Computed values

monoclinic HfO₂, nitrogen on the oxygen site neighboring tin on the hafnium site, charge 0, spin 1/2, on the O site with 3 Hf at a mean 2.08 Å, about C1 symmetry, nucleus: Sn with 5 O at 2.03 to 2.15 Å and 1 N at 2.06 Å, part of the defect, 2.06 Å from the atom with the most spin; HSE (remark: this charge is never the stable one); site spin magnetisation (Voronoi-cell integration) -0.003 electrons; PAW-sphere s spin population of the atom -0.010 electrons; net p-electron spin within the atom's projector augmented-wave sphere -0.008 electrons; integrated d spin density inside the atomic PAW sphere 0.005 electrons; atomic f spin population ρf (PAW sphere) 0.005 electrons
HfZrO₄ in Pc, nitrogen on the oxygen site neighboring yttrium on the zirconium site, polar orthorhombic phase, Hf and Zr in alternate (001) planes, charge +3, spin 1/2, on the O site with 1 Hf and 2 Zr at a mean 2.11 Å, about C1 symmetry, nucleus: Hf with 6 O at 1.98 to 2.24 Å and 1 N at 2.25 Å, 2.25 Å from the atom with the most spin; HSE; site spin magnetisation (Voronoi-cell integration) 0.015 electrons; net p-electron spin within the atom's projector augmented-wave sphere 0.002 electrons; integrated d spin density inside the atomic PAW sphere 0.010 electrons
4H-SiC, fluorine on the carbon site neighboring vanadium on the silicon site, 4H polytype, charge +2, spin 1, on the hexagonal site of C and the quasi-cubic site of Si, about C1 symmetry, nucleus: F with 1 Si at 1.86 Å and 1 V at 2.06 Å, part of the defect, 2.06 Å from the atom with the most spin; PBEsol on HSE06 geometries; site spin magnetisation (Voronoi-cell integration) 0.064 electrons
cubic Y₂O₃, zinc on the yttrium site, charge 0, spin 1/2, on the Y site with 6 O at a mean 2.28 Å, about C1 symmetry, nucleus: Y with 6 O at 2.22 to 2.33 Å, 2.33 Å from the atom with the most spin; DD-PBE0 on HSE06 geometries (remark: a lower, rearranged state exists); site spin magnetisation (Voronoi-cell integration) -0.007 electrons
Si, substitutional indium dopant neighboring the chromium interstitial, charge 0, spin 5/2, about C3v symmetry, nucleus: Si with 3 Si at 2.33 to 2.37 Å, 1 In at 2.60 Å and 1 Cr at 2.81 Å, 2.81 Å from the atom with the most spin, mean of 3 alike; HSE; site spin magnetisation (Voronoi-cell integration) 0.047 electrons; net p-electron spin within the atom's projector augmented-wave sphere 0.007 electrons; integrated d spin density inside the atomic PAW sphere 0.003 electrons
rutile SnO₂ in P4₂/mnm, fluorine on the oxygen site neighboring nitrogen on the oxygen site, charge +1, spin 1/2, about C2v symmetry, nucleus: Sn with 4 O at 2.01 to 2.05 Å, 1 N at 2.09 Å and 1 F at 2.24 Å, 2.09 Å from the atom with the most spin, mean of 2 alike; PBEsol on HSE06 geometries; site spin magnetisation (Voronoi-cell integration) -0.006 electrons
m-ZrO₂, scandium on the zirconium site neighboring tantalum on the zirconium site, charge +1, spin 1/2, about C1 symmetry, nucleus: Sc with 7 O at 2.06 to 2.27 Å, part of the defect, 2.14 Å from the atom with the most spin; HSE; site spin magnetisation (Voronoi-cell integration) -0.011 electrons; PAW-sphere s spin population of the atom -0.001 electrons; net p-electron spin within the atom's projector augmented-wave sphere -0.002 electrons; integrated d spin density inside the atomic PAW sphere -0.012 electrons
zinc-blende InP in F-43m, C on P's site next to a vacancy of P, charge +1, spin 1/2, about Cs symmetry, nucleus: P with 4 In at 2.54 to 2.59 Å, 2.54 Å from the atom with the most spin, mean of 2 alike; DD-PBE0 on HSE06 geometries (remark: this charge is never the stable one); site spin magnetisation (Voronoi-cell integration) 0.029 electrons
Ge, hydrogen interstitial, at the measured lattice, charge 0, spin 1/2, about D3d symmetry, nucleus: Ge with 4 Ge at 2.44 to 2.45 Å, 7.66 Å from the atom with the most spin, mean of 6 alike; DD-PBE0 on HSE06 geometries (remark: this charge is never the stable one; probably depends on the cell's size); site spin magnetisation (Voronoi-cell integration) 0.007 electrons
α-Al₂O₃ in R3̄c, germanium on the aluminum site neighboring lanthanum on the aluminum site, charge +2, spin 1/2, about C1 symmetry, nucleus: La with 11 O at 2.13 to 3.04 Å, part of the defect, 4.13 Å from the atom with the most spin; PBEsol on HSE06 geometries; site spin magnetisation (Voronoi-cell integration) 0.039 electrons
GaN, iron on the gallium site neighboring phosphorus on the nitrogen site, charge 0, spin 5/2, about C3v symmetry, nucleus: P with 3 Ga at 2.22 Å and 1 Fe at 2.25 Å, part of the defect, 2.25 Å from the atom with the most spin; r2SCAN on HSE06 geometries; site spin magnetisation (Voronoi-cell integration) 0.201 electrons
A-La₂O₃, aluminum on the lanthanum site neighboring aluminum on the lanthanum site, charge +1, spin 1/2, about C1 symmetry, nucleus: La with 7 O at 2.31 to 2.75 Å, 2.75 Å from the atom with the most spin; HSE; site spin magnetisation (Voronoi-cell integration) 0.009 electrons; PAW-sphere s spin population of the atom 0.001 electrons; net p-electron spin within the atom's projector augmented-wave sphere 0.008 electrons; integrated d spin density inside the atomic PAW sphere -0.002 electrons; atomic f spin population ρf (PAW sphere) 0.002 electrons